We ran r²SCAN on Ga substituting for W (next to 6 Se) in NbW3S2Se6 [Imm2] (1 in 6) (remark: doubtful: it includes the strain energy of another functional's geometry) and found that its substitution energy is 3.6 eV. When Ga-site Ge in defect stannite zinc gallium selenide [No. 121] (1 in 10) is calculated with r2SCAN+D3(BJ)-ATM, the net spin magnetization integrated over the cell is 0.998 μ_B and the highest spin moment of any atom is 0.155 μ_B. When O-site S (site 3 of 3) in dicalcium aluminate [No. 46] (1 in 20) is calculated with SevenNet-l3i5 (machine-learned potential), the substitution energy is 3.6 eV. We ran HSE12 on a (10-10)-cut slab of Zr2NiZn3 (about 9 Å thick (on the ordered crystal's own axes), with Li for the outermost Zn) and found that its density of states N(E) averaged over approximately E_F ± 0.2 eV is 0.384 states/eV per atom, its near-E_F spin polarization is 6.37 % and its highest spin moment of any atom is 0.809 μ_B. We ran PET-OMat-S (machine-learned potential) on Co2Pt4CuAl [Cm] and found that its isotropic shear modulus μ (Hill approximation) is 75.99 GPa, its aggregate Young's modulus Y (VRH) is 200.8 GPa, its Poisson's ratio (Hill) is 0.321, its longitudinal acoustic velocity (polycrystalline average) is 4.424 km s⁻¹, its transverse sound velocity v_t of the polycrystalline aggregate is 2.272 km s⁻¹ and its θ_D^el is 314.8 K. We ran r²SCAN on a (010) film of Ca3PdCu (about 8 Å thick (on the ordered crystal's own axes)) and found that its density of states N(E) averaged over approximately E_F ± 0.2 eV is 0.541 states/eV per atom. We ran r2SCAN+SOC on a (001)-oriented LaSn surface [No. 63] (6.6 Å film) and found that its density of states N(E) averaged over approximately E_F ± 0.2 eV is 1.164 states/eV per atom. When a neutral F vacancy in AgVF6 [R-3] (32-atom cell) is calculated with GGA-PBEsol, the net spin magnetization integrated over the cell is 1 μ_B and the highest spin moment of any atom is 0.517 μ_B. When In-site Pb (site 2 of 4) in In4Au3SnBi [No. 156] (1 in 16) is calculated with r²SCAN, the density of states N(E) averaged over approximately E_F ± 0.4 eV is 0.340 states/eV per atom. When a neutral O interstitial in YAgPd6O8 [Pm-3] (32-atom cell, from the pure elements) is calculated with GGA-PBEsol, the formation enthalpy is 2.3 eV. When a (100)-oriented ScAlGe surface [No. 63] (3.9 Å film) is calculated with mBEEF (remark: doubtful: it includes the strain energy of another functional's geometry), the surface energy γ is 1.3 J m-2. We ran GGA-PBEsol on CsKCuBrCl6 [No. 119] and found that its formation enthalpy is -1.1 eV/atom. When Mo7WN8 [No. 12] is calculated with r2SCAN+D3(BJ)-ATM (remark: doubtful: it includes the strain energy of another functional's geometry), the formation enthalpy is -0.5 eV/atom. When a (100)-oriented Pd2Ge surface [No. 139] (13.9 Å film) is calculated with r2SCAN+rVV10, the density of states N(E) averaged over approximately E_F ± 0.2 eV is 0.401 states/eV per atom. We ran HSE on PdCu3 [P63/mmc] (remark: doubtful: it includes the strain energy of another functional's geometry) and found that its formation enthalpy is -0.1 eV/atom. When the (100) surface of MgAg2Cu [I-4m2] (5.9 Å film) is calculated with HSE, the density of states N(E) averaged over approximately E_F ± 0.2 eV is 0.322 states/eV per atom.